Simulation summary

formula, case, theory, remark, result
a-SiO2 with a surface OH coverage of 4.1 per nm², "reaction O-H* + HfCl4 → O-HfCl3* + HCl at a full inhibitor layer of bis(dimethylamino)dimethylsilane (bound by SiMe2(NMe2)2 + H* → SiC4H12N* + C2H7N; 2.1 per nm²), in-plane cell area 1.45 nm², pressure of the gas 10 Pa", transition-state theory on r²SCAN+rVV10, "not checked against measurements; from a constrained structure, not a true saddle; one patch of a glass that a learned potential made; the slab has a lower form; the top may be a constrained point on the way into the layer; with estimated vibrations", "log10 of net reaction events per site per second at 150 °C, disregarding competing reactions 4.1; log10 of net reaction events per site per second at 250 °C, disregarding competing reactions 3.9; log10 of net reaction events per site per second at 350 °C, disregarding competing reactions 3.4"
"β-Si3N4(0001) with 6.0 OH and 6.0 NH per nm², carrying the product of Ru(dmbd)(CO)3 → Ru(dmbd)(CO)2* + CO", "reaction Ru(dmbd)(CO)2* + H2 → Ru(dmbd)(CO)(H2)* + CO, 1.50 nm² cell, gas at 10 Pa", transition-state theory on ωB97M-V//r²SCAN+rVV10, not checked against measurements; the adsorbed and transition states count from slightly different forms of the surface; the reference surface relaxed to a lower form; the slab has a lower form, "log10 of net reaction events per site per second at 150 °C, disregarding competing reactions -13.7; log10 of net reaction events per site per second at 250 °C, disregarding competing reactions -10.5; log10 of net reaction events per site per second at 350 °C, disregarding competing reactions -8.3; log10 of net reaction events per site per second at 450 °C, disregarding competing reactions -6.7"
bare (110) face of tungsten, "reaction Mo(NtBu)2(NMe2)2 → Mo(NtBu)2(NMe2)* + NMe2* (Mo(NtBu)2(NMe2)2 = bis(tert-butylimido)bis(dimethylamido)molybdenum) at a full inhibitor layer of acetic acid (bound by AcOH → C2H3O2* + ½ H2; 7.4 per nm²), less one molecule per cell,, in-plane cell area 1.48 nm², pressure of the gas 10 Pa", transition-state theory on r²SCAN+rVV10, "not checked against measurements; from a constrained structure, not a true saddle; the final products' energy is unknown; the inhibitors move aside, over an unknown barrier; with estimated vibrations", "log10 of net reaction events per site per second at 150 °C, disregarding competing reactions -52.2; log10 of net reaction events per site per second at 250 °C, disregarding competing reactions -43.5; log10 of net reaction events per site per second at 350 °C, disregarding competing reactions -37.5"
a-HfO2 with a surface OH coverage of 6.7 per nm², "reaction O-H* + Hf(MeCp)2Me(OMe) → O-Hf(MeCp)2Me* + MeOH (Hf(MeCp)2Me(OMe) = methoxo(methyl)bis(methylcyclopentadienyl)hafnium) at a full inhibitor layer of (dimethylamino)trimethylsilane (bound by SiMe3(NMe2) + H* → SiC3H9* + C2H7N; 2.5 per nm²), less one molecule per cell,, in-plane cell area 1.19 nm², pressure of the gas 10 Pa", transition-state theory on r²SCAN+rVV10, not checked against measurements; one patch of a glass that a learned potential made; with estimated vibrations, "log10 of net reaction events per site per second at 150 °C, disregarding competing reactions -11.3; log10 of net reaction events per site per second at 250 °C, disregarding competing reactions -10.2; log10 of net reaction events per site per second at 350 °C, disregarding competing reactions -9.4"
bare (0001) face of ruthenium, "reaction HfCl4 → HfCl3* + Cl* at a full inhibitor layer of C6H6 (bound by C6H6 → C6H6*; 2.5 per nm²), less one molecule per cell,, in-plane cell area 1.57 nm², pressure of the gas 10 Pa", transition-state theory on rev-vdW-DF2//r²SCAN+rVV10, "not checked against measurements; no saddle was found; the inhibitors move aside, over an unknown barrier; the product can fall back, so it assumes a further step that takes 1 s; the products lie above the transition state; with estimated vibrations", "log10 of net reaction events per site per second at 150 °C, disregarding competing reactions -4.4; log10 of net reaction events per site per second at 250 °C, disregarding competing reactions -3.6; log10 of net reaction events per site per second at 350 °C, disregarding competing reactions -3.0"
a-Al2O3 with a surface OH coverage of 7.2 per nm², "reaction O-H* + Si(nBu)(OH)3 → O-Si(nBu)(OH)2* + H2O (Si(nBu)(OH)3 = butyltrihydroxysilane), in-plane cell area 1.11 nm², pressure of the gas 10 Pa", transition-state theory on r²SCAN+rVV10, this method missed its lab check on sticking probabilities; a lower path may exist; one patch of a glass that a learned potential made; the saddle covers only part of the step; the slab has a lower form; with estimated vibrations, "log10 of net reaction events per site per second at 150 °C, disregarding competing reactions -0.9; log10 of net reaction events per site per second at 250 °C, disregarding competing reactions 1.6; log10 of net reaction events per site per second at 350 °C, disregarding competing reactions 2.2; log10 of net reaction events per site per second at 450 °C, disregarding competing reactions 1.3"